First-principles data

the surface reaction BHN(C(CH3)(NCH3))(CH3)(ads) → BN(C(CH3)(NCH3))(CH3)(ads) + H(ads) on Ru(10-15) was studied in r²SCAN+rVV10//rev-vdW-DF2 (remark: the same calculation in rev-vdW-DF2 missed its lab check; a bond is so stretched that an adsorbate may be little more than its pieces), where its forward barrier Ea,fwd, referenced to the adsorbed reactant equals 0.02 eV. the surface reaction CHC(C)O_ads → CC(C)O_ads + H_ads on single-crystal Mo(321) was studied in optB88-vdW//rev-vdW-DF2 (remark: the same calculation in rev-vdW-DF2 missed its lab check), where its forward barrier Ea,fwd, referenced to the adsorbed reactant equals 1.05 eV.